Calculated properties

formula & symmetry & system & theory & remark & photon energy at which absorption reaches 1 per μm [eV] \\
\hline
hafnium carbodiimide & C2/c & gap: HSE06, wavelength: 589, thickness: 500 & r2SCAN+rVV10 with independent particles and HSE06's gap, where absorption reaches 1 per μm & by direct transitions alone, 0.41 eV above the indirect gap & 3.85 \\
Ag3HS2 & R-3m & - & r2SCAN with independent particles and r2SCAN's gap, where absorption reaches 1 per μm & by direct transitions alone, 0.57 eV above the indirect gap & 2.43 \\